DFT results

Task: estimate the DFT (LDA) result for B1-phase AlN with B occupying 8.33% of cation sites (stress-free, one quasi-random Al44B4N48 cell) (remark: the same calculation in r2SCAN+rVV10 missed its lab check).
Answer: energy relative to the wurtzite phase 293.3 meV per formula unit

Task: estimate the HSE06 (partly with r2SCAN force constants) + T-matrix and Boltzmann transport result for an As_O center in monoclinic HfO2 (P21/c, monoclinic) (threefold O site, charge -1, As relaxed off the site, no free-carrier scattering, 1e20 defects/cm³, averaged over directions) (remark: the same calculation in r2SCAN missed its lab check on dopants that give free carriers; the host's anharmonic force constants fit less well than usual).
Answer: lattice thermal conductivity at 300 K (with only the defect's mass change) 12.5 W/(m K)

Q: What does r2SCAN+rVV10//rev-vdW-DF2 give for the reaction SiH2F2* → SiH2F* + F* on Si-terminated tetragonal WSi2(112) (remark: the same calculation in rev-vdW-DF2 missed its lab check)?
A: The activation barrier from the adsorbed reactant is 0.57 eV and the energy of the transition state relative to the gas-phase reactant is 0.30 eV.

Task: estimate the r2SCAN-D4//ωB97X-D3(BJ) result for the gas-phase dissociative ionization e⁻ + IrMeCl2 → IrMeCl + Cl⁺ + 2 e⁻ (remark: not checked against measurements; a ground state's spin is unsure).
Answer: thermochemical threshold energy at 0 K 16.94 eV

Task: estimate the HSE06 ΔSCF on r2SCAN+rVV10 geometries result for a Cl atom (in Cl2HSi; bonded to Si; one of 2 alike) of reacted SiHCl3 (split into Cl2HSi (on Si) and Cl (on Si)) on clean Si(100)-p(2×2) surface with asymmetric dimers (coverage 0.85 per nm²) (remark: not checked against measurements; other products may be lower).
Answer: core-level Cl 2p3/2 binding-energy shift (relative to Cl bonded to Si in gaseous SiHCl3) -1.83 eV

Q: What does r2SCAN+rVV10 give for the etch step (*N)3SiF + HF(g) + NH3(g) → (*N)2SiF2 + *NH + NH3(g) (HF breaking the Si-N back bond, with NH3 as the proton's relay) on amorphous Si3N4 with 4.3 NH2 and 4.3 NH per nm² (at the Si that starts bonded to F at 1.61, N at 1.74, N at 1.74 and N at 1.75 Å, whose 1.74 Å bond breaks, 1.16 nm² cell) (remark: its edge-sharing tetrahedra may be unusually reactive; one patch of a glass that a learned potential made; one site of one small amorphous model; the surface is metastable, as it has a lower form)?
A: The length of the new Si-F bond in the product is 1.59 Å and the length of the new N-H bond in the product is 1.02 Å.

Q: What does LC-ωPBE-D3(BJ)/SMD//B3LYP-D4 give for the reaction H2O2 + GeH(GeH3)2(SiH3) → H2O + GeH(GeH3)(SiH3)(OGeH3) in aqueous solution (undissociated molecules at 1 mol/L in pure water, no explicit solvent) (remark: checked against only a few measurements)?
A: The Gibbs energy of reaction at 25 °C is -330.4 kJ/mol.

Q: What does DFT-r2SCAN give for an O atom (bonded to 1 In and 2 Zn; 2.90 Å from the defect) at an O vacancy holding one H (charge -1; as H on metal; the missing O was bonded to 1 Ga and 3 Zn; nearest metals Ga at 1.7 Å, Zn at 1.8 Å, Zn at 2.1 Å, Ga at 3.7 Å and In at 3.7 Å) in amorphous InGaZnO4 of low density (4.75 g/cm³) (remark: not checked against measurements; a learned potential made the glass; it may ionize in a larger cell; metals trap two of the electrons, and in HSE06 such forms are almost never as stable as charge +1; without the cell's charged background, about 0.2 eV higher per unit of positive charge; with the core hole its sign may differ)?
A: The initial-state O 1s binding-energy shift (relative to its element's mean in the defect-free film) is -0.14 eV and the initial-state O 1s binding-energy shift (relative to the same atom without the defect) is 0.30 eV.

Task: estimate the r2SCAN+rVV10 result for Pb-doped antipolar orthorhombic Pbca HfO2 with 3.12% Pb on the cation sites and 1.56% charge-compensating O vacancies on the O sites (stress-free, one quasi-random Hf31PbO63 cell) (remark: not checked against measurements).
Answer: shortest edge of the pseudocubic cell 4.986 Å, middle edge of the pseudocubic cell 5.068 Å and longest edge of the pseudocubic cell 5.235 Å

Task: estimate the r2SCAN-D4//ωB97X-D3(BJ) result for the gas-phase dissociation HfI(NMe2)2 → Hf(NMe2)2 + I (remark: not checked against measurements).
Answer: bond dissociation energy at 0 K 4.12 eV

Q: What does optB88-vdW//rev-vdW-DF2 give for cyclo[C(CH3)CH2CH2CHCH] adsorbed on Si-terminated PtSi(011) (axes b < a < c) (remark: the same calculation in rev-vdW-DF2 missed its lab check)?
A: The formation energy (against CH4(g) and H2(g)) is 4.05 eV.

Q: What does transition-state theory on HSE06-D3(BJ)//r2SCAN+rVV10 give for the reaction O-[C3H9Si]* + HfCl4 → O-HfCl3* + [C3H9Si]Cl at a full inhibitor layer of (dimethylamino)trimethylsilane (bound by SiMe3(NMe2) + H* → SiC3H9* + C2H7N; 2.7 per nm²) on amorphous WO3 with an OH density of 4.1 nm⁻², as a model of native W oxide (1.46 nm² cell, gas at 10 Pa) (remark: not checked against measurements; from a constrained structure, not a true saddle; one patch of a glass that a learned potential made; with estimated vibrations)?
A: The log10 of the net rate per site in s⁻¹, ignoring competing reactions (150 °C) is -20.8, the log10 of the net rate per site in s⁻¹, ignoring competing reactions (250 °C) is -17.0 and the log10 of the net rate per site in s⁻¹, ignoring competing reactions (350 °C) is -14.4.

Task: estimate the DFT-HSE06 result for a F_i center in h-BN (with the pure elements as reservoirs) (remark: a lower state may be missing; not checked against measurements).
Answer: formation energy with Fermi level in mid gap -1.26 eV, most stable charge with Fermi level in mid gap -1 e, formation energy with Fermi level at valence band top (charge 0) 0.64 eV and formation energy with Fermi level at valence band top (charge -1) 1.50 eV

Q: What does HISS give for an O vacancy near the interface of amorphous Al2O3 on bixbyite In2O3(001) (5.2 Å into the amorphous Al2O3 from interface 1, at a site bonded to 3 Al, Fermi level at the VBM of bixbyite In2O3, against O2 molecules) (remark: one site in one model; a nearby site is lower; a lower state of another sort isn't counted; not converged with the cell's size; a lower structure may be missing; not checked against measurements)?
A: The formation energy (charge +2) is -0.48 eV.

Task: estimate the r2SCAN-D4//PBE0-D3(BJ) result for the gas-phase reaction [HfPh4]2 → 2 HfPh4 (remark: not checked against measurements).
Answer: dissociation enthalpy at 298 K 69.2 kJ/mol

Q: What does rev-vdW-DF2//r2SCAN+rVV10 give for the reaction MoO2Cl2 → MoOCl2* + O* at a full inhibitor layer of pyrrole (bound by pyrrole → C4H4N* + ½ H2; 4.6 per nm²) on bare Mo(110) surface (1.54 nm² cell) (remark: not checked against measurements; from a constrained structure, not a true saddle; the inhibitors move aside, over an unknown barrier; the top may be a constrained point on the way into the layer)?
A: The transition-state energy (relative to the separated reactants) is -0.30 eV and the shift of the transition-state energy by the inhibitor (inhibited less uninhibited surface, each at its best site) is 4.34 eV.

Task: estimate the DFT-r2SCAN result for a Ge dangling bond (backed by two Ge and one O) with B in place of the Ge near the interface of Al2O3 on Ge(001) (0.8 Å into the Ge from interface 1, the upper (001) face of Ge against Al2O3) (remark: one site in one model; the defect moves or rebonds away from this site; the same calculation in HSE06 missed its lab check).
Answer: transition level above valence band of Ge (0/-1) 0.14 eV

Q: What does DFT-r2SCAN give for the head-to-tail 90° domain wall on (101) in tetragonal PbTiO3 (remark: the same calculation in r2SCAN+rVV10 missed its lab check)?
A: The wall width 2ξ of a tanh profile is 2.2 Å.

Task: estimate the DFT-PBEsol result for Ni at the coincidence interface of Mo(110) with Ti-terminated TiN(111) (one solute atom per 0.98 nm², matched at 14:13 surface cells, rotated by 0.8°, TiN strained by 0.2% and -2.7%) (remark: the same calculation in r2SCAN missed its lab check; an idealized interface, with no sites tried inside the TiN).
Answer: Rice-Wang change in the work of separation per solute atom (negative if embrittling) (solute on the Mo fracture surface) -0.38 eV

Task: estimate the DFT-r2SCAN result for V_O + F near the interface of a-HfO2 on a-InGa3Zn2O8 (0.7 Å into the amorphous InGa3Zn2O8 from interface 2) (remark: one site in one model; a lower structure may be missing; not checked against measurements).
Answer: passivation reaction energy (negative if exothermic) exchanging atoms with F2 molecules (Fermi level at mid-gap of amorphous InGa3Zn2O8) -3.50 eV and passivation reaction energy (negative if exothermic) from HF, releasing 1/2 H2 (Fermi level at mid-gap of amorphous InGa3Zn2O8) -0.69 eV

Task: estimate the DFT-r2SCAN result for a freestanding nanowire (growth direction [010], diameter 0.58 nm) of orthorhombic IrSi (Pnma, orthorhombic) (6 atoms per repeat, as Ir3Si3).
Answer: share of the bulk's bonds lost in the ideal cut (bonds of up to 2.89 Å) 42 % and share of undercoordinated atoms in the ideal cut 100 %

Q: What does DFT-r2SCAN give for bulk InP (F-43m) in which 3.12% of the phosphorus sites are occupied by tellurium (impurity density 6.1×10²⁰ cm⁻³) (periodic array of neutral dopants, at the undoped r2SCAN+rVV10 lattice, no spin-orbit coupling) (remark: not checked against measurements)?
A: The shift of the valence band edge on doping (aligned at the host's cores) is -0.043 eV, the spectral weight kept by the valence band edge is 99 %, the share of the valence band edge on Te is 2.9 %, the shift of the conduction band edge on doping (aligned at the host's cores) is -0.030 eV, the spectral weight kept by the conduction band edge is 98 % and the share of the conduction band edge on Te is 0.7 %.

Q: What does CCSD(T)//ωB97X-D3(BJ) give for the gas-phase dissociative ionization e⁻ + SnHEt → SnH⁺ + C2H5 + 2 e⁻ (remark: not checked against measurements)?
A: The thermochemical threshold energy at 0 K is 9.44 eV.

Task: estimate the optB88-vdW//rev-vdW-DF2 result for Co(iPr-amd)2 adsorbed on Co/Si-terminated CoSi(100) (iPr-amd: N,N'-diisopropylacetamidinate) (remark: the same calculation in rev-vdW-DF2 missed its lab check; close to its periodic image, so may depend on the cell's size).
Answer: adsorption energy (negative if bound) -4.43 eV and formation energy (against Co(s), CH4(g), NH3(g) and H2(g)) 10.46 eV